First-principles data

crystal & space group & lab value & theory & result \\
\hline
Sr₉MgSi₁₀P₂₀ & I-4 & - & r2SCAN+rVV10 & volume 22.5 Å³ per atom \\
LiF & P6₃mc & LiF (Fm-3m): formation enthalpy -616 kJ/mol, or -3.192 eV/atom (298 K) & r²SCAN & energy of formation -3.13 eV per atom \\